crystal; space group; system; method; calculated band-gap energy [eV]; measured
CuGaSSe; I212121; at the lattice parameters of CuInSSe; PBE0; 1.85; unstrained CuGaSSe (I-42d): optical gap = 1.92 eV (temperature not clearly stated, probably 77 K, absorption)
TaSbO5; P4/n; -; r²SCAN; 2.88; -
TiSeTe; P63mc; -; r2SCAN+D3(BJ); 0.00; -
Bi2PS; R-3m; -; HSE; 0.00; -